DFT results

Crystal	Symmetry	System	Method	Remark	Distance from iron to the closest atom in its first coordination shell [angstrom]
D019 Fe3Sn	P63/mmc	+3.6% shear strain between [11-20] and [0001]	r2SCAN meta-GGA	doubtful: two programs disagree under PBEsol	2.473